| Formula | Symmetry | System | Theory | Remark | Surface energy [J/m2] |
|---|---|---|---|---|---|
| tetragonal NbZr2Hf2N5(110) surface | I4mm | 9.0 Å film | r2SCAN+SOC | doubtful: it includes the strain energy of another functional's geometry | 1.5 |